Simulation summary

crystal	case	theory	remark	segregation energy at the most stable site, relative to the most stable site in bulk Cu (negative = bound) [eV]
Si at the Σ7 (111) twist grain boundary of fcc Cu	0.86 solute atoms/nm²	r2SCAN	this method missed its lab check	-0.12